Simulation summary

r2SCAN meta-GGA gives SrRhGe3 (I4mm, tetragonal) (7.5 GPa) a lowest ω_opt(Γ) (< 0 if imaginary) of 112.3 cm-1.
PET-OMat-S (machine-learned potential) gives Sn2Si5Ge (Pm, monoclinic) an arithmetic mean of the Voigt and Reuss shear moduli of 42.95 GPa, a Young's modulus (Voigt–Reuss–Hill average) of 105.7 GPa, a maximum zone-centre vibrational frequency of the computational cell of 458.1 cm-1, an energy of mixing ΔE_mix (reference states: SnGe3 and SnSi3, both in space group Pmn21) of 8.236 meV atom⁻¹, a Hill-averaged Poisson ratio of 0.231 and a HV (empirical estimate) of 6.486 GPa.
r2SCAN meta-GGA predicts that Rb3AuI2 (Immm, orthorhombic) has a direction-averaged hole mass mh (harmonic mean) of 3.547 m_0.
DFT (PBEsol) predicts that Mg4ZnO5 (I4/m, tetragonal) has an arithmetic mean of the Voigt and Reuss shear moduli of 111.8 GPa, a Young's modulus (Voigt–Reuss–Hill average) of 273.0 GPa, a Hill-averaged Poisson ratio of 0.221, a longitudinal wave speed cL in a polycrystal of 8.545 km/s and a polycrystalline shear wave velocity of 5.114 km/s.
DFT (PBEsol) gives TiCo2Pt (P4/mmm) a c44 of 174.2 GPa, a Hill-averaged Poisson ratio of 0.183, a longitudinal wave speed cL in a polycrystal of 5.255 km/s, a polycrystalline shear wave velocity of 3.273 km/s and a θD from elastic constants of 464.0 K.
DFT (PBEsol) predicts that In2Al2AsBi3 (R3m, rhombohedral) has a c44 of 17.36 GPa, a Hill-averaged Poisson ratio of 0.306, a longitudinal wave speed cL in a polycrystal of 3.295 km/s, a polycrystalline shear wave velocity of 1.742 km/s and a θD from elastic constants of 181.9 K.
DFT (PBEsol) predicts that orthorhombic SrCuO2 (remark: doubtful) has a formation enthalpy of -1.67 eV/atom.
HSE06 hybrid DFT predicts that Mg6ZnSi (Pm-3, cubic) (remark: without LO-TO splitting) has a highest optical phonon frequency at Γ of 399 cm-1.
r2SCAN meta-GGA predicts that Rb2HfBr6 (Fm-3m, cubic) (using the Rb2HfCl6 cell parameters) has a calculated bandgap of 3.36 eV.
r2SCAN meta-GGA predicts that Ca2V2O7 (calcium pyrovanadate) (P-1, triclinic) (ε_biax = -1% in the (001) plane) has a volume of 13.0 Å³/atom.
DFT (PBEsol) predicts that ScAlN2 (P4/mmm, tetragonal) (4 GPa) has a volume of 9.8 Å³/atom.
MS1 predicts that Ti2Pt2S6TeSe (Cm, monoclinic) (using the Sn2Pt2S6TeSe cell parameters) has a calculated bandgap of 0.34 eV.
PET-OMat-S (machine-learned potential) gives VIr2Zn (P4/mmm, tetragonal) (ε_biax = -2% in the (001) plane) (remark: without LO-TO splitting) a highest optical phonon frequency at Γ of 272 cm-1.
DFT (PBEsol) predicts that CdZn4S2Se3 (R3m, rhombohedral) has a lowest ω_opt(Γ) (< 0 if imaginary) of 32.96 cm-1.
DFT-LDA gives Ag2CdGeTe4 (I-42m, tetragonal) (remark: doubtful: it includes the strain energy of another functional's geometry) a formation enthalpy of -0.07 eV/atom.
DFT (PBEsol) predicts that RbCuO (I4/mmm, tetragonal) (remark: doubtful) has an average high-frequency dielectric constant of 3.889 and an isotropically averaged refractive index n(λ → ∞) of 1.972.